Sr2La5O3N4 in I4/mmm; r2SCAN+rVV10; compression modulus 123 GPa
Nb2WB2 in P4/mbm; PBEsol; compression modulus 291 GPa
Ta7MoN8 in P-6; r2SCAN; compression modulus 322 GPa
KNaNb2Te4 in P-3m1; r2SCAN+rVV10; compression modulus 51 GPa